compound & space group & system & functional & remark & result \\
\hline
α-Al2O3 & R-3c & Cr on Al's site, charge -1, spin 2, about C1 symmetry, nucleus: O with 3 Al at 1.79 to 1.91 Å and 1 Cr at 2.04 Å, 2.04 Å from the atom with the most spin & HSE06 hybrid DFT & - & ¹⁷O isotropic hyperfine coupling constant -7.78 MHz; anisotropic part b of the ¹⁷O hyperfine interaction (A∥ = a_iso + 2b) -0.94 MHz; electric quadrupole interaction constant eQV_zz/h of O-17 2.37 MHz; quadrupolar asymmetry parameter ηQ 0.74; Voronoi spin population of the atom 0.071 electrons; Ns↑ − Ns↓ in the atom's PAW sphere 0.003 electrons \\
Hf–O bond cleavage in HfF3-OHf(OH)3 (a cluster model of HfO2) by F⁻ in aqueous solution & - & microsolvated by 3 extra waters, 1 mol/L etchant, metal binds the entering ligand first & ωB97M-V/C-PCM//B3LYP-D4 & this method missed its lab check; the change with temperature is unreliable; the metal has fewer neighbors than in many solids, so may react far more easily than its film; the metal may hold too few waters; ωB97M-V's barriers on metals are below measured ones; forms with a further bridge, which can be much lower, were left out & log10 k (Eyring, per bond, k in s⁻¹, 80 °C, 1 M etchant) 0.8 \\
Si(100)-(2×1):H with one H bonded to each Si of every dimer & - & band of the C-N stretch of N bonded to C and Mo (mixed with the symmetric Mo-N stretch of N bonded to C and Mo; the highest in wavenumber of 3 such; one mode per cell) at the reacting site after the step Si-H* + Mo(NtBu)2(NMe2)2 → Si-Mo(NtBu)2(NMe2)* + HNMe2, cell area 1.2 nm² & r²SCAN+rVV10 & not checked against measurements; the product may have lower forms & IR intensity per cell from the dynamic dipole normal to the surface 23 km/mol \\
the aqueous oxidation of the Ge-H bond of Ge(GeH3)3-H (a cluster model of germanium) by H2O2 with NH3 & - & 3 further explicit waters, etchant at 1 mol/L, its parts already together, one-step oxidation & ωB97M-V/C-PCM//B3LYP-D4 & this method missed its lab check; the change with temperature is unreliable; probably too high, as this functional overestimates saddles with a long O-O bond; ωB97M-V's barriers for Ge and SiGe are far above those from measured etch rates & log10 of the reaction rate per bond in 1/s from the Eyring equation at 80 °C with the preassociated etchant complex at 1 M -13.9 \\
N2O* → NO* + N* on Ru(0001) with 3.1 Me-amd per nm² & - & 1.59 nm² cell, Me-amd: N,N'-dimethylacetamidinate & RPBE//rev-vdW-DF2 & the layer rearranges into a higher form than its reference, and a lower one may exist; the top lies below the separated reactants or products & ETS − E(separately adsorbed products) 2.19 eV \\
zinc-blende GaAs & F-43m & Cr on Ga's site, charge 0, spin 3/2, about C3v symmetry, nucleus: As with 3 Ga at 2.44 to 2.47 Å and 1 Cr at 2.46 Å, 2.46 Å from the atom with the most spin, mean of 3 alike & r²SCAN on HSE06 geometries & the isotropic part lacks core polarization; in a test radical the isotropic part was over 25% off the all-electron value & ⁷⁵As isotropic hyperfine coupling constant a_iso -39.7 MHz; ⁷⁵As dipolar hyperfine coupling A_dip (A∥ = A_iso + 2A_dip) -14.1 MHz \\
NH2/H-terminated AlN(10-10) (one NH2 on each surface Al, one H on each surface N) & - & band of the free N-H stretch of hydrogen-bonded NH2 bonded to Al (one mode per cell) at the reacting site before the step N-H* + N-Hf(NH2)3* → (N)2Hf(NH2)2* + NH3 (earlier: HfCl4 binds at N-H and loses Cl as HCl, then NH3 replaces the grafted group's Cl with NH2, releasing HCl (three times)), cell area 0.9 nm² & rev-vdW-DF2 & - & mean bond length ⟨r⟩ of the stretching bonds 1.019 Å \\
a free-standing (011) film of 8 cation layers cut from antipolar orthorhombic (Pbca) HfO2 & - & indexed on a 10.0 × 5.2 × 5.0 Å cell, with 6 H2O taken up on each face per 72 Å² cell & one-shot HSE06 on r²SCAN+rVV10 orbitals and geometries & the same calculation in r2SCAN+rVV10 missed its lab check & surface energy γ (mean of both faces, relative to the crystal and free H2O at 0 K) -0.1 J/m2; reaction energy per H2O taken up by the bare film (negative if exothermic) -1.393 eV \\
clean C54-TiSi2(001) & - & Ti atom (bonded to 4 N, and to 2 Si of the surface) of intact adsorbed Ti(NMe2)4, adsorption density 0.64 nm⁻² & RPBE ΔSCF on r²SCAN+rVV10 geometries & its lab check passed, but had no case like this; the thin slab distorts; the surface is metastable, as it has a lower form; partly dissociated, with a bond stretched by over 18%; its calibration, in a metal, may not carry over; less sure for a transition metal in a compound & EB(Ti 2p3/2) (EF = 0, calibrated to one experimental line) 454.98 eV \\
reactant complex of the gas-phase abstraction Al(CH3CH(CH3)O)(CH3)2 + NH2 → Al(CH3CH(CH3)O)(CH2)(CH3) + NH3 & - & spin-1/2 state & ωB97X-D3(BJ) & - & C–H separation for the bond that undergoes scission in the reaction 1.09 Å; bond order (Mayer) of the C–H bond broken on going from reactants to products 0.95; r_N–H (bond formed during the reaction) 3.24 Å; nitrogen-hydrogen bond order from Mayer analysis for the bond that the reaction forms 0.00 \\
(101) surface of α-cristobalite SiO2 with 4.9 Q³ silanols/nm² & - & band of the Si-O stretch of OH bonded to Si (mixed with the motion of the slab's own bonds; 2 modes per cell) at the reacting site after the step O-H* + SiH2I2 → O-SiH2I* + HI, cell area 1.6 nm² & rev-vdW-DF2 & not checked against measurements; the product may have lower forms & IR intensity per cell from the dynamic dipole normal to the surface 50 km/mol \\
bare, unpassivated (001) surface of the monoclinic polymorph of ZrO2 & - & surface Zr atom (bonded to 5 O, and to O of the adsorbate; 0.9 Å below the adsorbate-free surface's top heavy atom) beside reacted MeOH (split into CH3O (on Zr) and H (on O)), adsorption density 0.93 nm⁻² & PBEsol ΔSCF on r²SCAN+rVV10 geometries & its lab check passed, but had no case like this; the surface is metastable, as it has a lower form; its calibration, in a metal, may not carry over; other products may be lower; less sure for a transition metal in a compound & Zr 3d5/2 BE (vs. E_vac of the adsorbate-free surface, one-point calibration to experiment) 186.90 eV \\